DFT results

Within HSE06 hybrid DFT, a near-interface C dangling bond backed by three Si, SiO<sub>2</sub> on the polar faces of 4H-SiC, model 2 (0.8 Å into the 4H-SiC from interface 2, the C face, (000-1), of 4H-SiC against SiO2, total charge 0, reaction: C• + H2 → C-H + H) (remark: one path at one site in one model; the start is hardly a minimum; this method missed its lab check) is found to have an initial-state energy relative to the isolated neutral dangling bond and gas-phase H<sub>2</sub> of 0.96 eV. Within HISS, an N dangling bond (backed by two Si) near the interface of Si3N4 on GaN(1-100) (3.1 Å into the amorphous Si3N4 from interface 1, total charge 0, reaction: N• + H2 → N-H + H) (remark: one path at one site in one model; not checked against measurements) is found to have an initial-state energy relative to the isolated neutral dangling bond and gas-phase H<sub>2</sub> of 0.77 eV, an energy of the transition state with respect to the neutral dangling bond plus free H<sub>2</sub> of 1.06 eV, an E<sub>FS</sub> relative to neutral DB + H<sub>2</sub>(g) of 0.17 eV and a reaction energy at infinite separation of reactants and products of -0.04 eV. a near-interface Ge dangling bond backed by three O, GeO<sub>2</sub> on Ge(110) (2.0 Å into the amorphous GeO2 from interface 2, total charge 0, reaction: Ge• + H2 → Ge-H + H) was studied in RPBE (remark: one path at one site in one model; an end point may not be fully relaxed; not checked against measurements), where its initial-state energy relative to the isolated neutral dangling bond and gas-phase H<sub>2</sub> equals 0.20 eV, its energy of the transition state with respect to the neutral dangling bond plus free H<sub>2</sub> equals 1.72 eV and its reaction energy at infinite separation of reactants and products equals 1.55 eV.